Simulation summary

formula, case, method, remark, E_B(Hf 4f7/2) − E_B(substrate Hf 4f7/2) [eV]
"hydroxylated monoclinic HfO2(-111), with 2.3 terminal OH and 2.3 bridging OH per nm²", "surface Hf atom (bonded to 6 O, and to F of the adsorbate; 1.5 Å below the adsorbate-free surface's top heavy atom) beside reacted SF4 (split into F3S (on O) and F (on Hf)), coverage 0.76 per nm²", HSE06 ΔSCF on r2SCAN+rVV10 geometries, "its lab check passed, but had no case like this; other products may be lower; less sure for a transition metal in a compound", 0.06